{"formula": "clean GaN(10-10)", "case": "ordered monolayer of the thiol C10H5F17S (R-SH → RS* + H*, R = 1H,1H,2H,2H-perfluorodecyl, H* on a surface anion)", "xc": "BEEF-vdW on rev-vdW-DF2 geometries", "remark": "this kind of calculation missed its lab check", "grafting density σ with minimum energy per molecule (σ = 2.03, 2.43 or 3.04) [molecules/nm²]": 3.04}